Calculated properties

Within SevenNet-0 (machine-learned potential), AuCl in No. 225 (remark: doubtful: the cell is unstable against strain in DFT) is found to have an elastic constant C11 of -5.70 GPa, an elastic constant C12 of 57.05 GPa and an elastic constant C44 of -7.19 GPa. Ba<sub>2</sub>HfSe<sub>6</sub>Sn in No. 164 was studied in SevenNet-l3i5 (machine-learned potential), where its elastic constant C11 equals 50.19 GPa, its elastic constant C12 equals 26.57 GPa, its elastic constant C13 equals 14.51 GPa, its elastic constant C33 equals 59.18 GPa and its elastic constant C44 equals -10.01 GPa. Within SevenNet-l3i5 (machine-learned potential), Fe<sub>2</sub>GaRu in No. 225 is found to have an elastic constant C11 of 134.5 GPa, an elastic constant C12 of 152.3 GPa and an elastic constant C44 of 34.20 GPa. Within MACE-MPA-0 (machine-learned potential), Cr<sub>2</sub>K<sub>3</sub>LiO<sub>8</sub> in No. 164 is found to have an elastic constant C11 of 50.21 GPa, an elastic constant C12 of 36.12 GPa, an elastic constant C13 of 8.94 GPa, an elastic constant C33 of 83.00 GPa and an elastic constant C44 of 6.80 GPa.